When polar orthorhombic (Pca21) ZrO2 with La on 6.25% of the cation sites and compensating vacancies on 1.56% of the O sites ((001) film at -1% biaxial strain, one quasi-random Zr30La2O63 cell) is calculated with r²SCAN+rVV10, the average anion off-centering along the polar direction, relative to the fluorite sites is 0.284 Å.